Simulation summary

## Nb1 O8 Sc2 Ta1 (C2)
SevenNet-0 (machine-learned potential) results
VRH shear modulus G: 52.15 GPa
Young's modulus E in the Hill approximation: 138.3 GPa
ω$_{max}$(Γ) of the simulation cell: 775.0 cm^-1
ScTaO$_4$–ScNbO$_4$ mixing energy (C2/c endmembers as reference): 0.708 meV/atom
polycrystalline Poisson's ratio ν (Hill average): 0.326
v$_L$ (polycrystal): 5.832 km/s

## Hg7 S4 Se3 (R3m)
PET-OMat-S (machine-learned potential) results
VRH shear modulus G: 15.44 GPa
Young's modulus E in the Hill approximation: 41.49 GPa
second-order elastic constant C$_{11}$: 65.26 GPa
second-order elastic constant C$_{12}$: 36.20 GPa
second-order elastic constant C$_{13}$: 29.67 GPa
second-order elastic constant C$_{33}$: 77.58 GPa